compound  system  method  Bader charge of O (ground state) [e]  change in the Bader charge of O (from the perfect crystal) [e]
B4 zinc monoxide  N_{O}–V_{O} complex, charge -1, atom: O with 4 Zn at 1.96 to 2.03 Å, 3.2 Å from the defect  r2SCAN  -1.28  -0.01